First-principles data

Formula & Symmetry & experiment & Method & Result \\
\hline
K$_4$PbI$_6$ (potassium lead iodide) & R$\bar{3}$c & - & r2SCAN+rVV10 & density ρ 4.01 g/cm^3; energy relative to competing phases 17 meV per atom; cohesive energy per atom 2.83 eV per atom \\
Zr$_2$GeO$_6$ & I4$_1$/a & - & r²SCAN & density ρ 5.98 g/cm^3; energy relative to competing phases 16 meV per atom; cohesive energy per atom 6.69 eV per atom \\
Ni-Pb compound NiPb$_3$ & Pnma & - & r²SCAN & density ρ 11.00 g/cm^3; energy relative to competing phases 47 meV per atom; cohesive energy per atom 3.23 eV per atom; DOS at the Fermi level 0.59 per eV per atom \\
Hf-Mo compound HfMo$_7$ & Im$\bar{3}$m & - & r²SCAN & density ρ 10.95 g/cm^3; energy relative to competing phases 37 meV per atom; cohesive energy per atom 5.75 eV per atom; DOS at the Fermi level 0.47 per eV per atom \\
PmAlO$_3$ (promethium aluminum oxide) & Pnma & - & BEEF-vdW & density ρ 6.72 g/cm^3 \\
TlSr$_2$OsMo$_2$O$_{12}$ & C2/c & - & r²SCAN & density ρ 5.67 g/cm^3; energy relative to competing phases 23 meV per atom; cohesive energy per atom 5.46 eV per atom \\
Cd$_2$P$_2$Se$_6$ & C2/c & Cd2P2Se6 (rhombohedral, R-3): density = 5.2 g/cm³ (calculated from X-ray cell) & r2SCAN+rVV10 & density ρ 4.85 g/cm^3; cohesive energy per atom 2.95 eV per atom \\
Zn$_2$Ti$_3$O$_8$ (zinc titanium oxide) & Cmc2$_1$ & ZnTi1.5O4 (alloy, spinel, Fd-3m): density = 4.52 g/cm³ (X-ray density) & r²SCAN & density ρ 4.74 g/cm^3; cohesive energy per atom 5.84 eV per atom \\